Calculated properties

| formula | system | functional | remark | saddle-point energy relative to the isolated reactants [eV] | activation energy from the adsorbed state [eV] | transition-state destabilization by the inhibitor (positive if raised), inhibited minus uninhibited surface at their respective best sites [eV] |
|---|---|---|---|---|---|---|
| hydroxylated monoclinic HfO2(-111) surface with 2.3 terminal and 2.3 bridging OH groups per nm² | reaction O-H* + MoO2Cl2 → O-MoO2Cl* + HCl at a full inhibitor layer of butanethiol (bound by BuSH + OH* → C4H9S* + H2O; 3.8 per nm²), less one molecule per cell,, lateral cell area: 1.31 nm² | HSE06-D3(BJ)//r²SCAN+rVV10 | not checked against measurements; from a constrained structure, not a true saddle | -0.89 | 1.31 | 1.10 |